[DFT-r2SCAN] Mn3Co4Al (space group I4/mmm), (101) surface, ending in half a plane of Co over Mn, Co and Mn: WF = 4.11 eV
[DFT-r2SCAN] CaPtSi(010) (space group P21/c), Pt termination above CaSi: WF = 3.49 eV
[DFT-r2SCAN] SrLa3Cr4O12(001) (space group Cm), O termination above Cr2O2, O and La2O2: WF = 4.87 eV
[DFT-r2SCAN] Cu2MgIn2S5(20-1) (space group Cm), a half layer of Cu termination above S and In: WF = 4.52 eV
[DFT-r2SCAN] La3Ni(001) (space group Pnma), Ni termination above La: WF = 2.94 eV
[DFT-r2SCAN] Cr3Si4 (space group I4/mmm), (101) surface, ending in Si over Cr, Si, Cr, Si and Cr: WF = 4.71 eV
[DFT-r2SCAN] AuIn2 (space group Fm-3m), (100) surface, ending in half a plane of Au over 2 In: WF = 4.35 eV
[DFT-r2SCAN] YCr4Al8(101) (space group I4/mmm), Al termination above Al and Cr2Al2: WF = 4.38 eV
[r²SCAN+rVV10] Ba3YMnS6(10-11) (space group R-3c), S termination above Ba: WF = 4.25 eV
[DFT-r2SCAN] Cu2HgIn2S5 (space group Cm), (001) surface, ending in S over Cu: WF = 5.78 eV
[DFT-r2SCAN] Dy3Cu4Sn4(001) (space group Immm), DySn2 termination above Dy: WF = 4.45 eV
[DFT-r2SCAN] La5Ge3(10-10) (space group P63/mcm), Ge termination above La: WF = 3.61 eV
[DFT-r2SCAN] kesterite-type Cu2MgSnSe4(110), Se termination above CuSn: WF = 5.18 eV
[DFT-r2SCAN] HoRh2Si2(101) (space group I4/mmm), Ho termination above Rh: WF = 2.74 eV
[DFT-r2SCAN] V5Ga2C3 (space group R-3m), (01-12) surface, ending in Ga over V, V, C and VC: WF = 4.27 eV
[DFT-r2SCAN] YAuAl3(001) (space group I4mm), Au termination above 2 Al: WF = 4.40 eV